DFT results

- monoclinic Bi3Co3Nb2Mg (space group Cc, #9): r2SCAN volume 18.7 Å³/atom
- rhombohedral InZn17Mg (space group R3m, #160): r2SCAN volume 15.7 Å³/atom
- orthorhombic ZnNi2Co (space group Pmmm, #47): r2SCAN volume 11.2 Å³/atom
- ZrMnAl (space group Amm2): r2SCAN volume 17.3 Å³/atom
- hexagonal Al2Au3Mg3 (space group P63/mcm, #193): r2SCAN volume 17.8 Å³/atom
- tetragonal RhSc2Ge2 (space group P4/mbm, #127): r2SCAN volume 17.4 Å³/atom
- orthorhombic NbTi2P (space group Cmcm, #63): r2SCAN volume 15.6 Å³/atom
- tetragonal Ga5RhSc (space group P4/mmm, #123): r2SCAN volume 16.8 Å³/atom
- triclinic C9H15NO2 (space group P1, #1): r2SCAN+rVV10 volume 8.2 Å³/atom
- WMoBe4 (space group P-3m1): r2SCAN volume 10.4 Å³/atom
- cubic PdNi2S4 (space group Fd-3m, #227): r2SCAN volume 16.0 Å³/atom
- tetragonal ZrSe2 (zirconium diselenide) (space group I4/m, #87): r2SCAN+rVV10 volume 30.2 Å³/atom
- orthorhombic Al11Ni6La5 (space group Cmmm, #65): r2SCAN volume 18.6 Å³/atom
- monoclinic CuPt3Rh4 (space group C2/m, #12): r2SCAN volume 14.1 Å³/atom
- orthorhombic Cr2V3B6 (space group Cmmm, #65): r2SCAN volume 8.3 Å³/atom
- tetragonal Sn2PdNiBa (space group I-4m2, #119): r2SCAN volume 24.5 Å³/atom
- tetragonal Sr4Ba5 (space group I4/mmm, #139): r2SCAN volume 62.4 Å³/atom
- rhombohedral SnGaAu4Mg2 (space group R-3m, #166): r2SCAN volume 18.3 Å³/atom
- monoclinic MgSrGe2O6 (space group C2/c, #15): r2SCAN volume 14.5 Å³/atom
- tetragonal CdRb3H5 (space group I4/mcm, #140): r2SCAN volume 21.4 Å³/atom
- tetragonal AlMo2V3 (space group P4/mmm, #123): r2SCAN volume 14.5 Å³/atom
- monoclinic ThCs2Se3 (space group C2/m, #12): r2SCAN+rVV10 volume 37.4 Å³/atom
- trigonal Zn12Au7Sc2 (space group P-3, #147): r2SCAN volume 16.5 Å³/atom
- ScZrCu6 (space group Pmm2): r2SCAN volume 14.0 Å³/atom
- orthorhombic Sn4NiSr (space group Cmcm, #63): r2SCAN volume 24.6 Å³/atom
- orthorhombic In3Sr (space group Pmmn, #59): r2SCAN volume 29.3 Å³/atom
- monoclinic C16H16NOP (space group P21, #4): r2SCAN+rVV10 volume 9.6 Å³/atom
- tetragonal Ga7ZnLa2 (space group P-4m2, #115): r2SCAN volume 20.1 Å³/atom
- tetragonal In4Rh5Y (space group P4/mmm, #123): r2SCAN volume 17.1 Å³/atom
- La3Pd7Ge4 (space group C2/m): r2SCAN volume 19.2 Å³/atom
- triclinic Ti2Fe4O9 (space group P-1, #2): r2SCAN+U volume 10.4 Å³/atom
- Mn3CrSn2(PO4)6 (space group P1): r2SCAN+U volume 12.3 Å³/atom